DFT results

HSE06 run on La4N2S3 [Pnnm] finished: calculated bandgap energy = 1.96 eV
PBE run on CuScTiS4 [Imma] finished: calculated bandgap energy = 0.00 eV